Computed values

crystal & system & theory & remark & result \\
\hline
oxidation reaction between H2SO5(aq) and the silicon-carbon bond of SiF3-CH3 (cluster representation of a low-permittivity organosilicate) & +3 explicit H2O, [preassociated etchant] = 1 M, stepwise oxidation & PBE0-D3(BJ)/SMD//B3LYP-D4 & this method missed its lab check & Gibbs free energy of the reactant complex relative to the separated reactants at 25 °C 28.3 kJ/mol; Gibbs free energy of the intermediate (adduct) relative to the separated reactants at 25 °C 80.2 kJ/mol; Gibbs energy of the second transition state relative to the separated reactants (C-O forms, Si-C breaks, O-O breaks and H transfer, 25 °C) 135.2 kJ/mol; ΔG(separated reactants → product complex) at 25 °C -288.6 kJ/mol \\
aqueous cleavage of the Si-O bond of Si(OH)3-OH by HF with H3PO4 & 3 extra explicit H2O, [preassociated etchant] = 1 M, associative mechanism & PBE0-D3(BJ)/SMD//B3LYP-D4 & this method missed its lab check & Gibbs free energy of the reactant complex relative to the separated reactants at 25 °C 13.6 kJ/mol; first transition-state free energy with respect to infinitely separated reactants (silicon–fluorine bond formation and hydrogen transfer, 25 °C) 58.3 kJ/mol; free-energy difference at 25 °C (first intermediate, an adduct, minus separated reactants) 28.6 kJ/mol; G(INT2, adduct) − G(separated reactants) at 25 °C 21.2 kJ/mol; Gibbs free energy change from the isolated reactants to transition state 3 (silicon–oxygen bond scission) at 25 °C 29.5 kJ/mol; ΔG(separated reactants → product complex) at 25 °C -6.4 kJ/mol \\
aqueous-phase Si–N bond scission by F⁻/NH4⁺ in the SiN_x model cluster Si(OH)3-NH2 & 3 extra explicit H2O, [preassociated etchant] = 1 M, associative mechanism & ωB97M-V/C-PCM//B3LYP-D4 & this method missed its lab check & Gibbs free energy of the reactant complex relative to the separated reactants at 25 °C 24.9 kJ/mol; first transition-state free energy with respect to infinitely separated reactants (silicon–fluorine bond formation and hydrogen transfer, 25 °C) 50.5 kJ/mol; Gibbs free energy of the intermediate (adduct) relative to the separated reactants at 25 °C -14.4 kJ/mol; ΔG_TS2 relative to the free reactants (Si-N breaking, T = 25 °C) -10.2 kJ/mol; ΔG(separated reactants → product complex) at 25 °C -17.7 kJ/mol \\
aqueous cleavage of the Si-Si bond of Si(NH2)3-SiH3 (a cluster model of silicon-rich nitride) by HF & 1 M etchant, 3 more waters treated explicitly, associative channel & PBE0-D3(BJ)/SMD//B3LYP-D4 & this method missed its lab check & Gibbs free energy of the reactant complex relative to the separated reactants at 25 °C -1.8 kJ/mol; G_rel of the 1st TS (forming Si–O bond, 25 °C, zero at separated reactants) 24.7 kJ/mol; free-energy difference at 25 °C (first intermediate, an adduct, minus separated reactants) -1.8 kJ/mol; G_rel of the 2nd TS (2 H transfers, T = 25 °C, zero at isolated reactants) 10.3 kJ/mol; G(INT2, adduct) − G(separated reactants) at 25 °C -9.1 kJ/mol; free energy of the third transition state (2 hydrogen transfers) relative to the isolated reactants at 25 °C -2.6 kJ/mol \\